DFT results

evGW@r²SCAN gives Rb2KAg3Sb2 in R-3m (-1% biaxial strain in the (10-10) plane) a calculated min. direct gap of 2.101 eV.
r²SCANh predicts that B₂Al₂P₃Sb in No. 8 has a calculated min. direct gap of 1.449 eV.